DFT results

[LAK on r2SCAN geometries] InGaZnO4 (amorphous, low density, 5.24 g/cm³), In atom (neighbours O at 2.02, 2.07, 2.11, 2.13 and 2.39 Å; nearest metal Ga at 3.01 Å; 4.32 Å from the defect) at an O vacancy (charge +1; the missing O was bonded to 1 In, 1 Ga and 1 Zn; nearest metals Ga at 1.7 Å, In at 2.2 Å, Zn at 3.0 Å, Zn at 3.4 Å and Zn at 3.8 Å) (remark: a learned potential made the glass; this form is never the stable one in HSE06): site-projected s spin magnetisation (PAW sphere) = 0.001 electrons, p spin population ρp inside the atom's PAW sphere = 0.000 electrons, l = 2 spin population in the atom's PAW augmentation sphere = 0.000 electrons